Simulation summary

Er5Sb3 [P6_3/mcm]
functional: r2SCAN+rVV10
states at the Fermi level: 0.67 per eV per atom

MgCoRuGe [F-43m]
functional: r²SCAN
shear modulus: 87.5 GPa
Young's modulus: 221 GPa
Poisson ratio: 0.26
density: 8.14 g/cm³
hydrostatic bulk modulus: 154 GPa
universal anisotropy index: 0.03

ThPo2I2 [C2/m]
functional: r2SCAN+rVV10
energy of formation: -1.05 eV/atom

ScZrPt2 [Cmcm]
functional: r²SCAN
states at Fermi level with spin-orbit coupling: 0.51 per eV per atom
cohesive energy with spin-orbit coupling: 6.19 eV/atom

YSc2GeC [P4/mmm]
functional: r²SCAN
resistivity times mean free path along worst axis: 20.4 ×10⁻¹⁶ Ω m²

hexagonal elpasolite Cs2NaGaF6
functional: r2SCAN shifted to the HSE06 gap
onset of direct absorption at 1 per μm: 8.83 eV
calculated onset above band gap: 0.21 eV
onset of direct absorption at 10 per μm: 9.41 eV
direct absorption at 589 nm: 0.00 per μm
efficiency of an ideal solar cell 0.5 μm thick by direct absorption: 0.0 %

Zr6AuZn5 [Immm]
functional: r²SCAN
colour CIELAB (L*): 78
colour CIELAB (a*): -1
colour CIELAB (b*): 3
colour CIELAB (C*): 4

NaLiNbCl6 [P-31c]
functional: r2SCAN+rVV10
energy of formation: -1.83 eV/atom

Pt4GaSi [P4/mmm]
functional: r²SCAN
electrons per atom (filled shells, Si 3p): 2.7
band centre from the Fermi level (filled shells, Si 3p): -5.64 eV

Cd2Ge2As3P [C2]
functional: r2SCAN+rVV10
elastic constant (C11): 107 GPa
elastic constant (C12): 52.9 GPa
elastic constant (C13): 36.8 GPa
elastic constant (C22): 101 GPa
elastic constant (C23): 52.0 GPa
elastic constant (C33): 112 GPa

V2W [Fd-3m]
functional: r²SCAN
shear modulus: 101 GPa
Young's modulus: 267 GPa
Poisson ratio: 0.32
density: 11.3 g/cm³
hydrostatic bulk modulus: 249 GPa
universal anisotropy index: 0.01

Nb5Ru10AlB4 [P4/m]
functional: r²SCAN
colour CIELAB (L*): 80
colour CIELAB (a*): -1
colour CIELAB (b*): 0.00
colour CIELAB (C*): 1